formula, symmetry, system, functional, remark, ω_max(Γ) [1/cm]
Mg₂WAu₃, P4/mmm, -, PBEsol, without LO-TO splitting, 259
Au₅Ag, Cmmm, +1% axial strain along [010] at fixed cross-section, PBEsol, without LO-TO splitting, 154
Cd₄MgZnSe₅Te, Cm, (001) in-plane biaxial strain of -3%, HSE06, without LO-TO splitting, 312
HfZr3O8, I-42m, -, r2SCAN, without LO-TO splitting, 709
V₂Al, I4/mmm, -, HSE06, without LO-TO splitting, 354
RbCdAsF6, P312, -, SevenNet-0 (machine-learned potential), without LO-TO splitting, 396
CuGaAl, F-43m, -, r2SCAN, without LO-TO splitting, 267
HP-bismuth oxide, -, (0001) in-plane biaxial strain of +0.8%, PBEsol, without LO-TO splitting, 537